Relaxed structures from a DFT study of As on In's site near the interface of HfO2 on In-terminated InAs(001)

They can include metastable forms and reference structures, such as a clean host or a free molecule. Learned potentials proposed many of the starting structures, and made any amorphous part.

A periodic cell (As41H2Hf42In47O95, charge -1, net moment 1 μB), relaxed in HSE06:
227
Lattice="12.2171 0 0 0 12.2171 0 -0.5656 0.4822 28.2393" pbc="T T T"
O 1.036 0.58 0.009
In 5.96 3.257 0.264
In 8.632 6.91 0.416
In 0.204 2.506 0.465
In 9.289 11.845 0.45
In 3.176 5.679 0.62
In 2.897 12.162 0.865
As 7.434 4.899 1.734
As 4.476 7.742 1.744
As 10.618 8.013 1.743
As 10.433 1.55 1.818
As 7.329 10.747 1.761
As 4.607 1.621 1.895
As 1.294 4.418 1.872
As 1.262 10.593 2.106
In 8.986 3.311 3.216
As 11.979 6.324 3.203
In 8.948 9.297 3.307
In 6.036 0.093 3.428
In 11.976 0.079 3.433
In 2.978 3.083 3.362
In 5.945 6.328 3.395
In 2.895 9.054 3.404
As 10.577 4.854 4.736
As 7.519 1.758 4.849
As 4.404 10.754 4.85
As 1.37 1.617 4.862
As 4.384 4.753 4.856
As 1.189 7.651 4.895
As 7.477 7.814 4.907
As 10.407 10.822 4.919
In -0.116 3.251 6.308
In 8.957 0.194 6.429
In 5.922 3.227 6.37
In 2.812 6.189 6.42
In 9.009 6.285 6.373
In 5.938 9.328 6.434
In 11.982 9.312 6.405
In 2.89 12.3 6.373
As 10.556 1.728 7.847
As 4.372 1.685 7.872
As 7.451 4.768 7.874
As 4.368 7.77 7.882
As 10.502 7.77 7.943
As 1.372 10.785 7.897
As 1.297 4.728 7.981
As 7.468 10.844 7.961
In 9.018 3.254 9.347
In 5.898 6.274 9.431
In -0.181 12.334 9.361
In 5.875 12.372 9.402
In 2.868 3.199 9.453
In 12.02 6.305 9.522
In 2.884 9.271 9.467
In 8.987 9.275 9.496
As 7.465 1.721 10.794
As 1.289 1.658 10.905
As 10.655 10.722 10.946
As 4.328 4.812 10.978
As 10.422 4.794 10.977
As 7.41 7.767 11.021
As 4.425 10.802 10.964
As 1.341 7.827 11.062
In 8.973 12.283 12.159
In 6.01 3.31 12.311
In 11.943 3.191 12.387
In 2.83 12.339 12.382
In 2.814 6.318 12.634
In 8.921 6.28 12.614
In 5.95 9.324 12.592
In -0.025 9.368 12.76
As 4.5 1.679 13.654
As 10.234 1.689 13.735
As 7.709 10.83 13.89
As 1.241 4.604 14.016
As 7.344 4.685 14.136
As 10.574 7.673 14.168
As 4.294 7.954 14.182
As 1.516 11.058 14.25
In 5.999 12.37 15.117
In 3.08 3.165 15.215
In 11.836 0.438 15.306
In 8.531 2.722 15.496
In 11.507 5.545 15.513
In 5.588 6.088 15.481
In 9.379 9.513 15.623
In 3.24 9.741 15.944
O 11.058 10.818 16.04
O 10.072 4.135 16.132
O 3.913 4.899 16.059
O 5.175 10.83 16.228
O 6.673 1.694 16.451
O 2.703 1.735 16.604
O -0.157 1.997 16.801
H 8.255 9.333 16.918
O 9.411 1.715 17.199
O 1.563 9.282 17.314
O 5.611 6.341 17.637
O 10.918 8.357 17.604
O 11.777 5.373 17.697
O 8.434 6.544 17.655
Hf -0.285 10.115 17.73
Hf 10.702 3.235 17.832
O 4.116 9.086 17.812
Hf 1.448 1.708 18.029
Hf 3.856 5.306 18.059
Hf 5.677 10.381 18.178
Hf 5.837 1.831 18.279
O 4.691 3.377 18.316
O 0.787 11.961 18.311
Hf 10.237 6.73 18.5
O 7.53 11.408 18.53
O 4.903 12.304 18.501
O 2.272 3.937 18.551
O 10.115 10.912 18.619
O 2.287 6.556 18.696
Hf 9.073 0.51 18.806
Hf 7.076 6.817 18.982
O 6.906 8.896 18.982
Hf 2.562 8.702 19.079
O 0.102 3.105 19.216
O 9.74 4.599 19.154
O 7.55 2.044 19.271
Hf 0.762 5.175 19.441
O 2.598 1.329 19.683
O 10.02 2.135 19.655
O 0.456 9.63 19.675
Hf 8.633 9.971 19.718
O 2.891 10.61 19.772
O 9.011 7.79 19.858
O 4.341 5.146 20.034
O 11.749 6.867 19.976
O 7.222 5.085 20.066
Hf 3.479 3.246 20.222
O 4.313 7.942 20.188
O 5.33 10.473 20.242
Hf 8.461 3.522 20.324
O 5.046 1.909 20.426
Hf 1.204 11.513 20.398
Hf 4.227 12.144 20.459
O 11.724 12.549 20.596
O 8.99 11.854 20.74
O 2.126 4.907 20.989
Hf 11.521 2.398 21.117
O 1.817 7.875 21.106
O 10.206 9.542 21.238
Hf -0.08 8.431 21.264
O -0.304 4.559 21.416
Hf 3.436 6.527 21.4
O 6.86 7.316 21.456
Hf 5.599 8.919 21.494
O 7.656 9.771 21.688
O 2.629 12.202 21.824
O 1.193 2.544 21.877
O 5.792 12.36 21.903
O 6.959 3.305 22.024
O 9.711 3.258 21.995
O 8.855 5.857 22.041
Hf 8.857 7.959 22.004
Hf 10.552 11.529 22.084
O 0.38 10.462 22.16
O 3.719 2.914 22.271
Hf 6.872 5.324 22.315
O 4.963 5.615 22.485
Hf 5.505 1.972 22.594
O 10.836 7.444 22.64
O 11.136 1.189 22.711
Hf 10.537 5.107 22.834
O 4.226 8.052 22.78
Hf 1.386 4.495 22.891
Hf 2.33 1.479 23.221
O 5.563 10.112 23.228
Hf 7.133 11.411 23.162
O 2.706 5.903 23.296
O 9.01 12.26 23.413
O 0.058 5.625 23.879
Hf 9.801 1.96 23.992
O 8.576 8.081 23.96
O 10.824 10.641 24.032
O 4.091 1.068 24.089
O 6.687 1.063 24.086
O 11.041 3.527 24.17
O 1.011 0.44 24.321
O 6.783 5.394 24.317
O 1.864 3.202 24.35
Hf 4.517 6.181 24.396
Hf 0.704 10.588 24.358
Hf 4.232 9.267 24.559
O 9.787 5.776 24.661
O 0.347 8.592 24.658
O 2.726 10.61 24.703
Hf 10.568 7.828 24.795
O 8.326 3.041 24.869
O 7.738 10.554 24.965
O 5.73 7.841 25.071
O 3.154 7.669 25.231
O 4.098 4.567 25.399
O 10.628 0.957 25.516
Hf 9.607 11.212 25.647
Hf 7.46 8.599 25.718
Hf 11.504 4.804 25.788
Hf 8.218 4.898 25.882
Hf 6.997 1.819 25.95
O 9.673 9.14 26.021
Hf 3.899 12.266 26.001
Hf 1.297 7.415 26.132
O 5.012 10.428 26.064
Hf 0.365 1.022 26.227
O 11.494 6.826 26.248
Hf 2.542 3.707 26.266
O 1.329 5.325 26.31
O 0.188 11.156 26.267
O 2.455 1.522 26.422
O 0.199 3.095 26.635
O 8.059 6.783 26.623
O 8.227 0.5 26.655
O 5.282 1.24 26.695
O 9.897 4.415 26.903
O 6.86 3.635 26.959
H 2.881 6.979 27.344
O 0.944 8.597 27.598
O 6.921 8.912 27.664
O 10.085 11.153 27.667
O 3.482 11.469 27.848
O 3.452 4.313 28.006
In -0.364 10.077 28.142
In 5.121 10.018 28.215

A periodic cell (As81H4Hf84In95O190, charge +2), relaxed in HSE06:
454
Lattice="12.2171 12.2171 0 -12.2171 12.2171 0 -0.5656 0.4822 28.2393" pbc="T T T"
O -11.422 12.948 0.014
O 0.887 12.954 0.016
O 2.883 3.498 0.082
In -0.316 2.691 0.17
In -0.156 14.985 0.241
In 5.913 15.528 0.224
In -3.557 6.884 0.443
In -3.621 19.114 0.405
In -2.865 11.881 0.458
In 9.281 11.884 0.455
In -9.365 12.384 0.666
In 2.898 12.391 0.684
In 2.676 6.707 0.808
In 2.73 18.762 0.774
As 1.7 4.26 1.206
As -4.966 17.168 1.625
As -1.579 20.18 1.618
As -4.858 4.949 1.731
As -7.602 14.029 1.685
As 1.204 16.86 1.733
As -1.517 7.925 1.834
As -4.813 10.784 1.773
As 7.347 10.796 1.8
As -1.855 13.866 1.83
As -7.709 8.044 1.865
As 4.496 8.112 1.902
As 10.334 13.828 1.883
As 4.573 13.938 1.93
As 1.319 10.8 2.042
As 1.328 22.967 1.994
In -3.348 3.364 3.248
As -0.257 6.251 3.235
In -3.421 15.558 3.194
In -0.318 18.465 3.213
In 2.976 3.177 3.283
In -3.245 9.304 3.346
In 9.015 9.294 3.259
In -6.203 12.443 3.276
In 2.886 15.477 3.267
In -6.36 6.363 3.38
In 5.851 6.372 3.355
In -0.25 12.417 3.385
In 5.966 12.359 3.434
In 12.003 12.359 3.358
In -9.321 9.333 3.492
In 2.821 9.319 3.518
As 1.352 1.731 4.794
As 4.32 4.814 4.839
As -1.724 4.92 4.762
As 1.088 7.693 4.812
As 7.46 7.834 4.841
As -4.802 14.006 4.847
As 1.336 13.96 4.823
As -1.821 16.971 4.781
As 1.275 19.939 4.814
As -4.804 7.859 4.889
As -1.819 10.915 4.879
As 10.442 10.859 4.863
As -7.783 10.976 4.864
As 7.468 13.995 4.88
As 4.327 17.023 4.856
As 4.386 10.874 4.974
In -0.163 3.295 6.296
In -0.227 15.474 6.321
In -0.211 21.523 6.333
In 2.737 6.245 6.383
In -3.296 6.352 6.402
In 5.946 9.333 6.422
In -6.309 9.418 6.41
In -0.314 9.361 6.378
In -9.374 12.434 6.378
In 2.82 12.442 6.398
In 8.959 12.408 6.394
In -3.307 12.456 6.408
In -6.364 15.498 6.375
In 5.863 15.483 6.366
In -3.283 18.5 6.368
In 2.79 18.503 6.413
As -1.686 1.744 7.831
As 1.347 23.047 7.85
As -4.82 4.796 7.885
As -7.855 7.839 7.878
As -1.761 7.819 7.945
As 4.322 7.801 7.851
As 1.327 10.82 7.86
As -1.715 13.94 7.884
As -7.89 13.98 7.913
As 4.334 13.973 7.915
As -4.839 17.018 7.897
As 1.25 16.996 7.933
As -1.739 20.014 7.885
As 1.25 4.781 7.968
As -4.77 10.89 7.969
As 7.465 10.862 7.953
In -3.23 3.273 9.333
In -0.195 24.57 9.348
In -6.352 6.326 9.437
In 5.833 6.308 9.437
In -9.358 9.334 9.446
In 2.856 9.32 9.437
In -0.218 12.334 9.377
In -6.373 12.417 9.408
In 5.857 12.395 9.388
In -3.253 15.498 9.355
In 2.811 3.266 9.474
In -0.242 6.344 9.52
In -3.262 9.312 9.513
In 2.801 15.49 9.453
In -0.241 18.551 9.488
In -3.229 21.501 9.475
As -4.788 13.966 10.819
As 7.447 13.953 10.79
As 1.257 1.686 10.907
As 4.408 10.82 10.95
As 1.26 13.897 10.898
As -1.576 22.954 10.944
As -1.821 4.812 10.969
As 4.285 4.853 11.008
As -4.825 7.791 11.035
As 1.322 7.859 11.042
As -1.59 10.735 10.981
As -7.815 10.836 10.966
As -1.826 17.038 10.966
As 4.296 17.071 10.984
As -4.828 20.004 11.003
As 1.316 20.073 11.025
In -3.28 12.305 12.186
In 8.951 12.294 12.167
In -6.255 15.545 12.332
In 5.976 15.536 12.301
In -0.295 3.219 12.392
In -9.413 12.369 12.383
In 2.809 12.357 12.368
In -0.304 15.432 12.375
In -3.306 6.296 12.613
In 2.779 6.36 12.646
In 5.935 9.339 12.581
In -6.292 9.352 12.593
In -3.322 18.515 12.605
In 2.779 18.575 12.623
In -0.039 21.584 12.74
In -0.038 9.365 12.76
As -7.756 13.916 13.679
As -1.992 13.923 13.741
As 4.486 13.895 13.651
As 10.23 13.915 13.735
As -4.537 10.838 13.912
As 7.695 10.824 13.893
As 1.241 4.62 14.026
As 1.234 16.835 14.001
As -4.897 16.923 14.142
As 7.338 16.905 14.121
As -1.65 7.676 14.175
As -7.933 7.954 14.177
As 4.296 7.953 14.19
As -10.72 11.05 14.23
As 1.505 11.049 14.23
As -1.657 19.896 14.161
In -6.255 12.382 15.13
In 5.98 12.362 15.117
In 3.073 15.39 15.208
In -0.398 0.427 15.309
In -0.4 12.635 15.3
In -9.139 15.415 15.264
In -0.686 5.565 15.534
In -3.693 14.962 15.497
In 8.544 14.957 15.501
In -0.703 17.772 15.507
In -6.645 18.307 15.531
In 5.584 18.3 15.479
In -2.846 9.512 15.632
In -2.842 21.723 15.636
In -8.986 9.72 15.947
In 3.235 9.714 15.957
O -1.151 10.792 16.037
O -1.157 23.02 16.04
O -2.109 4.14 16.127
O 3.907 4.912 16.141
O -2.13 16.358 16.12
O 3.917 17.11 16.058
O -7.084 10.831 16.229
O 5.147 10.814 16.223
O -5.562 13.931 16.449
O 6.685 13.904 16.435
O 2.683 13.946 16.576
O -9.474 13.98 16.654
O -0.135 1.966 16.804
O -0.174 14.173 16.802
H -3.966 9.309 16.922
H 8.231 9.317 16.909
O -2.832 13.946 17.195
O 9.42 13.942 17.192
O 1.591 9.26 17.317
O 1.579 21.483 17.309
O -1.277 8.329 17.608
O 5.631 18.535 17.631
O -1.298 20.561 17.605
O -0.412 5.359 17.715
O 5.634 6.33 17.684
O -3.764 6.526 17.661
Hf -0.267 10.088 17.727
O -0.435 17.585 17.688
O -3.778 18.747 17.679
Hf -0.274 22.317 17.73
Hf -1.487 3.227 17.829
O 4.141 9.047 17.825
O -8.083 9.055 17.808
Hf -1.514 15.443 17.823
Hf 1.448 13.902 18.017
Hf -10.755 13.898 18.055
Hf 3.877 17.5 18.065
Hf 3.891 5.308 18.151
Hf -6.532 10.363 18.175
Hf 5.694 10.358 18.172
O -11.407 11.934 18.307
O 0.803 11.931 18.298
Hf -6.377 14.04 18.287
Hf 5.852 14.025 18.27
O 4.701 15.568 18.314
O -7.496 15.605 18.396
Hf -1.964 6.711 18.514
O -4.675 11.392 18.518
O 7.546 11.394 18.525
O -7.296 12.29 18.512
O 4.924 12.279 18.494
Hf -1.97 18.932 18.504
O 2.308 3.933 18.647
O -2.09 10.893 18.609
O 10.13 10.899 18.612
O 2.286 16.133 18.55
O 2.295 6.54 18.719
O 2.304 18.753 18.688
Hf -3.135 12.71 18.797
Hf 9.09 12.715 18.794
Hf -5.126 6.804 18.98
O -5.291 8.879 18.966
O 6.932 8.884 18.987
Hf -5.118 19.029 19.025
Hf 2.594 8.664 19.096
Hf 2.584 20.892 19.078
O 0.128 3.075 19.212
O -2.462 4.576 19.152
O 0.109 15.304 19.192
O -2.48 16.796 19.157
O -4.668 14.236 19.285
O 7.565 14.24 19.262
Hf 0.78 17.373 19.428
Hf 0.783 5.161 19.48
O -2.187 14.332 19.645
O -2.172 2.114 19.651
O 0.483 9.599 19.675
Hf -3.569 9.956 19.71
Hf 8.651 9.964 19.721
O -9.62 13.502 19.716
O 2.613 13.509 19.661
O 0.472 21.829 19.674
O -9.302 10.58 19.775
O 2.911 10.579 19.771
O -3.194 7.777 19.866
O -3.192 19.982 19.883
O -0.464 6.847 20.001
O 4.359 17.335 20.044
O -0.457 19.062 19.98
O -4.971 5.075 20.082
O -4.978 17.298 20.134
O 4.364 5.134 20.159
O -7.881 7.917 20.194
O 4.33 7.884 20.218
O -6.862 10.446 20.238
O 5.348 10.446 20.238
Hf 3.485 15.432 20.219
Hf -8.723 15.445 20.286
Hf -3.752 15.713 20.329
Hf 8.475 15.711 20.314
Hf -10.985 11.492 20.395
Hf 1.224 11.492 20.381
O 5.06 14.098 20.424
Hf -7.968 12.112 20.468
Hf 4.24 12.119 20.452
O -7.173 14.095 20.461
O -0.484 12.518 20.577
O 11.752 12.525 20.596
O -3.21 11.837 20.734
O 9.016 11.845 20.73
O 2.142 17.119 20.982
Hf -0.668 2.372 21.113
O 2.136 4.956 21.082
Hf -0.676 14.587 21.094
O 1.836 20.069 21.102
O 1.827 7.835 21.16
O -1.997 9.531 21.238
O -1.992 21.749 21.237
Hf -0.059 8.414 21.268
Hf -0.061 20.625 21.256
O -0.287 4.515 21.388
O -0.292 16.744 21.391
Hf 3.459 18.724 21.409
Hf 3.466 6.535 21.528
O -5.338 7.307 21.469
Hf -6.605 8.9 21.504
Hf 5.603 8.917 21.509
O -5.349 19.53 21.484
O -4.543 9.758 21.696
O 7.678 9.77 21.696
O -9.559 12.158 21.846
O 2.643 12.174 21.81
O 1.231 14.74 21.819
O 1.237 2.534 21.896
O -6.397 12.322 21.913
O 5.786 12.324 21.92
O -2.495 3.229 21.987
O -3.34 5.857 22.048
Hf -3.346 7.958 22.011
O -2.495 15.449 21.987
O 6.974 15.503 22.021
Hf -3.353 20.179 22.017
Hf -1.641 11.501 22.073
Hf 10.573 11.506 22.081
O -5.265 15.514 22.053
O -3.372 18.074 22.121
O 0.393 10.451 22.168
O 0.402 22.659 22.174
Hf -5.317 5.306 22.303
O -8.46 15.133 22.33
O 3.736 15.121 22.267
Hf -5.335 17.524 22.356
O 5.001 17.837 22.51
Hf -6.689 14.15 22.608
Hf 5.514 14.171 22.585
O -1.37 19.662 22.65
O -1.034 1.163 22.715
O -1.366 7.452 22.655
O -1.024 13.378 22.702
O -7.194 17.956 22.677
Hf -1.649 5.105 22.786
O -7.99 8.056 22.792
O 4.131 8.169 22.76
Hf -1.655 17.309 22.804
Hf 1.432 4.449 22.943
Hf 1.419 16.677 22.869
O -6.623 10.094 23.243
Hf -5.047 11.382 23.157
Hf 7.151 11.403 23.169
Hf -9.871 13.64 23.231
Hf 2.334 13.674 23.199
O 5.636 10.059 23.285
O 2.73 18.097 23.302
O -3.165 12.234 23.414
O 9.034 12.252 23.401
O 2.826 5.752 23.505
O 0.084 5.649 23.808
O 0.084 17.846 23.817
O -3.608 8.057 23.981
Hf -2.365 14.149 23.971
Hf 9.816 14.17 23.95
O -3.62 20.272 23.983
O -1.379 22.826 24.046
O -1.118 3.52 24.101
O -1.37 10.587 24.056
O -8.117 13.25 24.115
O -5.488 13.262 24.086
O 4.088 13.262 24.086
O 6.712 13.289 24.078
O -1.123 15.73 24.125
O -5.348 5.358 24.334
O 1.05 12.632 24.345
O 1.881 15.372 24.313
O 1.972 3.149 24.392
Hf 0.732 10.592 24.353
O -11.182 12.636 24.369
O -5.453 17.466 24.436
Hf 4.522 18.377 24.416
Hf 0.725 22.794 24.355
Hf 4.254 9.21 24.561
Hf -7.943 9.254 24.568
O -2.385 5.737 24.677
Hf 4.604 6.039 24.657
O 0.413 8.579 24.702
O 2.745 10.539 24.713
O -9.471 10.577 24.744
O -2.377 17.956 24.683
O 0.388 20.801 24.694
Hf -1.621 7.839 24.794
Hf -1.624 20.051 24.799
O -3.805 15.227 24.888
O 8.39 15.246 24.896
O -4.445 10.522 24.97
O 7.765 10.542 24.979
O 5.763 7.749 25.053
O -6.454 7.822 25.088
O 3.249 7.583 25.348
O 3.194 19.871 25.266
O 4.149 16.761 25.395
O -1.568 13.151 25.521
O 10.609 13.162 25.508
Hf -0.669 4.82 25.694
Hf -4.72 8.571 25.738
Hf 7.485 8.585 25.717
Hf -2.591 11.179 25.663
Hf 9.613 11.199 25.662
Hf -0.603 17.035 25.699
Hf -3.995 4.883 25.858
Hf -5.161 14.007 25.947
Hf 7.002 14.037 25.949
Hf -3.902 17.077 25.896
O -2.517 9.116 26.05
Hf -8.281 12.233 26.016
Hf 3.913 12.232 25.974
O -2.535 21.336 26.046
O 1.354 5.328 26.096
Hf 1.345 7.359 26.096
O -7.159 10.441 26.073
O 5.039 10.414 26.056
O -7.987 16.785 26.14
Hf 1.354 19.602 26.11
O -0.683 6.823 26.241
O 1.394 17.571 26.164
O -0.675 19.04 26.235
O 0.246 11.136 26.308
Hf -11.933 13.165 26.283
Hf 0.362 13.252 26.263
Hf 2.563 15.901 26.273
O 0.175 23.301 26.306
Hf 2.366 3.592 26.362
O 0.223 3.096 26.498
O 2.448 13.67 26.499
O -9.817 13.634 26.567
O 0.29 15.359 26.571
O -4.134 18.962 26.615
O -4.103 6.749 26.651
O -3.964 12.667 26.662
O 8.224 12.719 26.662
O 5.295 13.426 26.67
O -6.926 13.518 26.65
O -2.195 4.323 26.962
O -5.204 15.818 26.975
O 6.891 15.861 26.962
O -2.149 16.559 26.967
H 2.881 18.941 27.431
H 2.814 6.661 27.493
O 6.904 8.9 27.65
O 0.975 8.484 27.731
O -5.242 8.899 27.693
O -2.11 11.112 27.701
O 10.073 11.175 27.681
O 3.492 11.492 27.847
O 0.99 20.674 27.757
O -8.665 11.513 27.886
O 3.406 16.292 27.967
In -6.943 16.155 28.1
In -7.013 10.098 28.234
In -0.289 10.144 28.171
In 5.188 10.147 28.205
In -0.426 22.227 28.2
